When the transition state for diffusion of O into the Ni-terminated δ-Ni2Si(100) surface (axes b < a < c, the most weakly bound atom of an adsorbed layer of 5.7 O atoms/nm² (3 per cell), with the others left on the surface, between its most stable site up to 2.15 Å deep and that 2.15 to 4.3 Å deep) is calculated with rev-vdW-DF2 (remark: a whole plane shifted sideways, so it may depend on the slab's size), the O z-coordinate relative to the top atoms of the clean slab (positive towards vacuum) is -5.28 Å, the minimum O–Si interatomic distance is 1.68 Å, the minimum O–Ni interatomic distance is 1.94 Å, the distance from O to its nearest O neighbor in the adlayer is 6.45 Å and the Bader net atomic charge Q(O) is -1.35 e.
When the surface reaction CO2(a) → CO(a) + O(a) on Rh(111) at a pre-existing CO coverage of 6.0 nm⁻² (1.01 nm² of surface per periodic cell) is calculated with optB88-vdW//rev-vdW-DF2 (remark: not checked against measurements), the reaction energy E_rxn, non-interacting separate adsorbates is -0.26 eV.
We ran PBEsol ΔSCF on r²SCAN+rVV10 geometries on a surface Si atom (bonded to 4 Ni and Si, and to C of the adsorbate; 0.2 Å above the adsorbate-free surface's top heavy atom) beside reacted AlHMe2 (split into CH4Al (on Ni and Si) and CH3 (on Si)) on clean (010) face of orthorhombic NiSi (Pnma, shortest axis b) (at a coverage of 0.89/nm²) (remark: its lab check passed, but had no case like this; the thin slab distorts; the surface is metastable, as it has a lower form; other products may be lower) and found that its Si 2p3/2 core-level binding energy (CLBE, Fermi-level reference, aligned to one measured peak) is 99.62 eV and its XPS chemical shift of Si 2p3/2 from the substrate component is -0.15 eV.
We ran DD-PBE0 on HSE06 geometries on the C_{O} defect in ZnO (0 charge state, S = 1, near-C1 symmetry) and found that its net unpaired spin on all carbon atoms combined is 1.27 electrons, its net unpaired spin on all oxygen atoms combined is 0.34 electrons and its net unpaired spin on all zinc atoms combined is 0.39 electrons.